First-principles data

DFT-r2SCAN run on Pb2CdSnTe4 (R3m, No. 160), at a pressure of 1.5 GPa finished: volume per atom = 31.5 Å3/atom
rev-vdW-DF2 run on ZrTiSe2H2Br2 (R3m) finished: volume per atom = 17.9 Å3/atom